Within rev-vdW-DF2, gaseous In(C15H22BN6) (C15H22BN6 has SMILES Cc1cc(C)n([BH-](n2nc(C)cc2C)n2nc(C)cc2C)n1) (from the crystal with space group Pnma, 4 formula units per primitive cell) is found to have a dipole moment magnitude of 2.38 D and a mean bond length ⟨d(In–N)⟩ of 2.430 angstrom.
Within r²SCAN+rVV10, polar orthorhombic (Pca21) ZrO₂ with Ti on 6.25% of the cation sites ((111) film, +2% biaxial strain, one Zr₃₀Ti₂O₆₄ SQS) is found to have a density ρ of 5.815 g/cm³ and an effective polar phonon frequency of 276 cm-1.
Within optB88-vdW//r²SCAN+rVV10, the reaction [C11H19O2]* + Mo(CO)6 → [C11H19O2]Mo(CO)5* + CO at a full inhibitor layer of 2,2,6,6-tetramethyl-3,5-heptanedione (enol) (bound by Hthd + OH* → C11H19O2* + H2O; 1.8 per nm²) on amorphous Al₂O₃ with 7.2 OH per 100 Å² of surface (A = 1.11 nm² per cell) (remark: not checked against measurements; one patch of a glass that a learned potential made; the slab has a lower form) is found to have an apparent activation energy relative to the separated reactants of 1.34 eV, a ΔE‡ (from the adsorbed state) of 1.88 eV, a reaction energy to the adsorbed products, relative to the separated reactants of 0.72 eV and a reaction energy including product desorption, relative to the separated reactants of 0.99 eV.
Within PBE0-D3(BJ) on r²SCAN+rVV10 geometries, one Ar atom in amorphous phase of Si₂N₂O (closest guest–host pair Ar···O at 2.23 Å, in one cell's bottleneck, bounded by a ring of 6 Si, 5 N and 1 O and centred 1.56 Å from the nearest atom of the glass without the guest) (remark: not checked against measurements; a learned potential made the glass) is found to have a gas permeation barrier, taken as the maximum insertion energy along the easiest path through the glass with respect to the free gas of 6.02 eV.